DFT results

Within DFT-HSE06, MgHgZn₂Te₂Se₂ in P1 is found to have a calculated band gap of 1.69 eV.
Mg₂Pb₂Se₃Te in P1 was studied in DFT-r2SCAN, where its formation energy equals -0.92 eV per atom.
a (100)-oriented BaGa₂Ge₂ surface in I4/mmm (13.4 Å thick) was studied in HSE12s, where its work function equals 3.85 eV.
Within GAM, a (101)-oriented Hf₃Si₂ surface in P4/mbm (9.6 Å thick) is found to have a work function of 3.61 eV.
a (010)-oriented antipolar orthorhombic ZrO₂ surface (5.0 Å thick) was studied in HISS (remark: doubtful: it includes the strain energy of another functional's geometry), where its surface energy equals 1.79 J/m². As measured, ZrO2 (monoclinic, P21/c) has a mean surface energy of 3.4 J/m² (surface enthalpy, anhydrous surface, averaged over facets, calorimetry on nanoparticles).
Within DFT (LDA), bismuth on the niobium site in ilmenite-type LiNbO₃ in R3̄ (1 in every 8 substituted) is found to have a calculated widest gap near the Fermi level of 2.376 eV and a calculated gap between filled and empty levels of 2.376 eV. As measured, undoped LiNbO3 (trigonal, R3c) has a band gap of 4.2 eV (single crystal).
Silver on the magnesium site (site 1 of 3) in K₂Mg₃SiP₄ in C2 (1 in every 9 substituted) was studied in r2SCAN+SOC, where its substitution energy equals 2.33 eV.
Within DFT-PBEsol, a (101̄0)-oriented TiPdIn surface in P6₃/mmc (8.0 Å thick) (remark: doubtful) is found to have a density of states within about 0.2 eV of the Fermi level of 1.210 states/eV per atom.
Within MACE-MPA-0 (machine-learned potential), iridium on the rhodium site (11-fold site) in NbRh₅Si in P4/mmm (1 in every 20 substituted) is found to have a substitution energy of 0.09 eV.
Within SCAN+rVV10, NaInGe2O6 in C2/c is found to have a calculated widest gap near the Fermi level of 3.119 eV and a calculated gap between filled and empty levels of 3.119 eV.
a (100)-oriented ScCuB surface in Cmcm (5.1 Å thick) was studied in DFT-HSE06 (remark: doubtful: it includes the strain energy of another functional's geometry), where its surface energy equals 2.29 J/m².
Within DFT-r2SCAN, cadmium on the magnesium site (12-fold site) in Mg₈YAg₄ in C2/m (1 in every 16 substituted) is found to have a substitution energy of -0.15 eV.
Within DFT-r2SCAN, cadmium on the gallium site in VFe₆Ga in P4/mmm (1 in every 4 substituted) (remark: doubtful) is found to have a lattice constant a of 4.085 Å, a lattice constant c of 5.917 Å, a mean distance from the doped site to its 8 nearest neighbours of 2.592 Å and a change in volume per atom of 1.777 %.
WTe₂ in Pnma was studied in HSE06+D3(BJ), where its density of states within about 0.4 eV of the Fermi level equals 0.168 states/eV per atom.
Y₃AgZn₂ in P4/mmm was studied in DFT-r2SCAN, where its formation energy equals -0.39 eV per atom.
Within DFT (LDA), hafnium on the titanium site (13-fold site) in ZrTi₄Ir in C2/m (1 in every 24 substituted) (remark: doubtful: it includes the strain energy of another functional's geometry) is found to have a substitution energy of 0.33 eV.
Mg2PdAu4Zn in P4/mmm was studied in DFT-HSE06, where its density of states within about 0.4 eV of the Fermi level equals 0.250 states/eV per atom.
Within ωB97X, RbKNaSb in F4̄3m is found to have a calculated widest gap near the Fermi level of 5.510 eV and a calculated gap between filled and empty levels of 5.510 eV.
a (100)-oriented CaZn₂AlSi surface in I4̄m2 (8.0 Å thick) was studied in r2SCAN+rVV10, where its work function equals 4.09 eV.
TaWN2 in Cmc21 was studied in r2SCAN+SOC, where its density of states within about 0.2 eV of the Fermi level equals 0.397 states/eV per atom.
Zr5Sb3P in P63/mcm was studied in DFT-HSE06, where its density of states within about 0.4 eV of the Fermi level equals 0.470 states/eV per atom.
Within DFT-r2SCAN, the (010) surface of TiV4Cr in C2/m (6.2 Å film) is found to have a density of states within about 0.2 eV of the Fermi level of 1.343 states/eV per atom.
a (110)-oriented LiBi₃O₄At₂ surface in Amm2 (4.0 Å thick) was studied in DFT-HSE06, where its ionization energy equals 5.66 eV.
AuCu₂ in I4₁/amd was studied in DFT-r2SCAN, where its lattice constant a equals 3.763 Å, its lattice constant c equals 23.00 Å, its density equals 13.22 g/cm³, its mean distance to the nearest neighbour equals 2.629 Å and its shortest distance between two atoms equals 2.620 Å.
Within DFT-r2SCAN, Na₃Ba₃Sb₂Bi in P6̄2m is found to have a formation energy of -1.04 eV per atom.
ordered Zr₀.₂Ti₀.₈Fe in P4/mmm was studied in DFT-r2SCAN, where its density of states within about 0.4 eV of the Fermi level equals 0.389 states/eV per atom.
Within DFT-HSE06, a neutral Ni vacancy in Sc2Ni3Si in P63/mmc (36-atom cell) is found to have a density of states within about 0.4 eV of the Fermi level of 0.421 states/eV per atom.
Within DFT-r2SCAN, Hf₂ZrSnO₈ in P4̄2m (remark: doubtful: two programs disagree under PBEsol) is found to have an electron effective mass of 1.31 electron masses.
Within DFT-HSE06, a (0001)-oriented In₂Se surface in P6₃/mmc (5.6 Å thick) is found to have a calculated band gap of 1.53 eV.
Within r2SCAN+SOC, ScHfZrAl₃ in Imm2 is found to have a density of states within about 0.4 eV of the Fermi level of 0.696 states/eV per atom.
Within HSE06+D3(BJ), a freestanding sheet of CaSb₂F₁₂ in C2 (thickness of 2 layers) is found to have a calculated smallest direct gap of 7.387 eV.
Within DFT-r2SCAN, Ca2Pd2Cu in C2/m is found to have a density of states within about 0.4 eV of the Fermi level of 0.337 states/eV per atom.